DFT results

[r2SCAN+rVV10] (010)-oriented In2MnZr2S6 surface in C2/m, 5.4 Å film (remark: not the ground state): maximum spin magnetic moment on a single atom = 3.965 Bohr magnetons
[r2SCAN+rVV10] Cs2RbFeF6 in Fm-3m: maximum spin magnetic moment on a single atom = 4.169 Bohr magnetons
[r2SCAN] RbTbS2 in R-3m: maximum spin magnetic moment on a single atom = 5.810 Bohr magnetons
[SCAN+rVV10] Ta2O5 in Cmmm, substitutional Na on the Ta site (Na_{Ta}), 1 in 8: maximum spin magnetic moment on a single atom = 0.678 Bohr magnetons
[PBEsol] Rb2OsF2Br4 in C2/m: maximum spin magnetic moment on a single atom = 1.066 Bohr magnetons
[r2SCAN+rVV10] V2CrS4Se2 in P3m1 (remark: doubtful: the moment doesn't fit the electron count, so bands are partly filled on this k-mesh): maximum spin magnetic moment on a single atom = 1.014 Bohr magnetons
[PBEsol+SOC] CoFCl in P2_1/m: maximum spin magnetic moment on a single atom = 2.573 Bohr magnetons, max. abs. orbital moment on a single atom = 0.218 Bohr magnetons
[HISS] NaMnSi2O6 in C2/c: maximum spin magnetic moment on a single atom = 3.509 Bohr magnetons
[PBEsol+U] Mg3MnN3 in P-3: maximum spin magnetic moment on a single atom = 2.093 Bohr magnetons
[HSE06] (100)-oriented Ba2Ag2CoO2Se2 surface in I4/mmm, 6.0 Å film: maximum spin magnetic moment on a single atom = 2.598 Bohr magnetons
[PBEsol] davemaoite (CaSiO3) in Pm-3m, substitutional Mo on the Si site (Mo_{Si}), 1 in 8 (remark: doubtful: differences from other cells or methods may come from unequal k-meshes, smearings or other settings): maximum spin magnetic moment on a single atom = 1.071 Bohr magnetons
[r2SCAN] LiFeO3 in R-3: maximum spin magnetic moment on a single atom = 2.458 Bohr magnetons
[PBEsol+SOC] NiC2N2SeS in Cm: maximum spin magnetic moment on a single atom = 1.258 Bohr magnetons, max. abs. orbital moment on a single atom = 0.100 Bohr magnetons
[HLE17] SmSeO3Cl in Pnma, (010) surface, 3.6 Å film: maximum spin magnetic moment on a single atom = 5.184 Bohr magnetons
[HSE06] PaCl4 in I41/amd: maximum spin magnetic moment on a single atom = 1.019 Bohr magnetons
[r2SCAN] NaLaNiWO6 in P2_1/m: maximum spin magnetic moment on a single atom = 1.663 Bohr magnetons
[r2SCAN] rhombohedral beta-CuCNS, substitutional vanadium on the Cu site, 12.5% V (remark: doubtful): maximum spin magnetic moment on a single atom = 2.324 Bohr magnetons
[HSE06] MnNiS4 in C2/m, isolated sheet, 1 layer: maximum spin magnetic moment on a single atom = 3.299 Bohr magnetons
[r2SCAN+D3(BJ)] LiTiSi2O6 clinopyroxene in C2/c: maximum spin magnetic moment on a single atom = 0.721 Bohr magnetons
[HSE06] FeCo4Ni in P3m1, (11-20) surface, 3.7 Å film (remark: doubtful: the run may have ended in a false, metastable or unconverged electronic or spin state): maximum spin magnetic moment on a single atom = 3.328 Bohr magnetons
[PBEsol] (100)-oriented Ba2TbNbO6 surface in I4/m, 11.9 Å film: maximum spin magnetic moment on a single atom = 5.785 Bohr magnetons
[HISS] (11-20)-oriented Eu2PI surface in R-3m, 6.4 Å film: maximum spin magnetic moment on a single atom = 6.934 Bohr magnetons
[PBEsol] KH4MnO2Cl3 in P-1: maximum spin magnetic moment on a single atom = 4.271 Bohr magnetons
[PBEsol] EuF3 in Pnma, (100) surface, 9.9 Å film: maximum spin magnetic moment on a single atom = 5.984 Bohr magnetons